Simulation summary

formula & case & functional & remark & result \\
\hline
SiBr2N(CH3)2 adsorbed on Si-terminated ZrSi2(021) (axes c < a < b) & - & rev-vdW-DF2 & - & shortest Si(adsorbate)–Si(surface) bond length 2.32 Å; shortest Br–Zr bond length between adsorbate and surface 3.12 Å; d_C–N of the adsorbed species 1.46 Å; d_N–Si of the adsorbed species 1.71 Å; longest Si-Br bond length in the adsorbate 2.30 Å \\
adsorbed SiH$_2$Cl on Si-terminated NiSi$_2$(111) & - & rev-vdW-DF2 & - & shortest Si(adsorbate)–Si(surface) bond length 2.34 Å; d_Si–H of the adsorbed species 1.49 Å; d_Si–Cl of the adsorbed species 2.08 Å \\
SiI adsorbed on Si-terminated C49-TiSi2(021) (axes a < c < b) & - & rev-vdW-DF2 & - & shortest Si(adsorbate)–Si(surface) bond length 2.52 Å; shortest Si–Ti bond length between adsorbate and surface 2.68 Å; d_Si–I of the adsorbed species 2.49 Å \\
SiF2I adsorbed on Si-terminated PtSi(011) (axes b < a < c) & - & rev-vdW-DF2 & - & shortest Si(adsorbate)–Si(surface) bond length 2.34 Å; d_F–Si of the adsorbed species 1.60 Å; d_Si–I of the adsorbed species 2.47 Å \\
SiH adsorbed on Si-terminated tetragonal MoSi2(112) & - & rev-vdW-DF2 & the surface itself rearranges & shortest Si(adsorbate)–Si(surface) bond length 2.36 Å; shortest Si–Mo bond length between adsorbate and surface 2.65 Å; d_Si–H of the adsorbed species 1.50 Å \\
SiH$_2$ adsorbate on a Ni/Si-terminated NiSi(010) slab (bulk axes b < a < c) & - & rev-vdW-DF2 & - & shortest Si(adsorbate)–Si(surface) bond length 2.31 Å; shortest Si–Ni bond length between adsorbate and surface 2.51 Å; shortest H–Ni bond length between adsorbate and surface 1.68 Å; longest Si-H bond length in the adsorbate 1.61 Å \\
SiH$_3$(ads) on Si-precovered Rh(111) with an Si areal density of 9.9 × 10^14 cm⁻² & slab cell with a surface area of 1.01 nm² & rev-vdW-DF2 & - & shortest Si(adsorbate)–Si(surface) bond length 2.35 Å; d_Si–H of the adsorbed species 1.49 Å \\
adsorbed SiBrI$_3$ on Si-terminated Mo$_3$Si(110) & - & rev-vdW-DF2 & - & shortest Si(adsorbate)–Si(surface) bond length 2.49 Å; shortest I–Mo bond length between adsorbate and surface 2.85 Å; d_Br–Si of the adsorbed species 2.29 Å; longest Si-I bond length in the adsorbate 2.77 Å \\
SiCH3 adsorbed on Si-terminated tetragonal WSi2(112) & - & rev-vdW-DF2 & - & shortest Si(adsorbate)–Si(surface) bond length 2.29 Å; shortest Si–W bond length between adsorbate and surface 2.53 Å; d_C–H of the adsorbed species 1.10 Å; d_C–Si of the adsorbed species 1.88 Å \\
adsorbed SiH on Si-terminated TaSi$_2$(10-12) & - & rev-vdW-DF2 & - & shortest Si(adsorbate)–Si(surface) bond length 2.43 Å; shortest Si–Ta bond length between adsorbate and surface 2.68 Å; d_Si–H of the adsorbed species 1.50 Å \\
adsorbed SiCl$_2$CH$_3$ on Si-terminated NbSi$_2$(10-12) & - & rev-vdW-DF2 & - & shortest Si(adsorbate)–Si(surface) bond length 2.34 Å; shortest Cl–Nb bond length between adsorbate and surface 3.08 Å; d_C–H of the adsorbed species 1.10 Å; d_C–Si of the adsorbed species 1.86 Å; longest Si-Cl bond length in the adsorbate 2.13 Å \\
SiCl on Si-terminated HfSi(210) (b < c < a setting) & - & rev-vdW-DF2 & some starts fell apart, so it may be short-lived & shortest Si(adsorbate)–Si(surface) bond length 2.39 Å; shortest Si–Hf bond length between adsorbate and surface 2.72 Å; shortest Cl–Hf bond length between adsorbate and surface 2.52 Å; d_Si–Cl of the adsorbed species 2.34 Å \\
SiF$_2$ adsorbed on the clean, buckled-dimer Si(100)-p(2×2) surface & adsorbed without dissociation, 0.85/nm² & r2SCAN+rVV10 & - & shortest bond length between adsorbate Si and surface Si 2.39 Å; largest adsorption-induced change in Si-F bond length -0.011 Å \\
SiH3SiH2SiH2 adsorbed on Si-terminated Mo5Si3(110) & - & rev-vdW-DF2 & a bond is so stretched that an adsorbate may be little more than its pieces; some starts fell apart, so it may be short-lived & shortest Si(adsorbate)–Si(surface) bond length 2.28 Å; shortest Si–Mo bond length between adsorbate and surface 2.52 Å; shortest H–Mo bond length between adsorbate and surface 1.75 Å; longest Si-H bond length in the adsorbate 1.63 Å; longest Si-Si bond length in the adsorbate 2.76 Å \\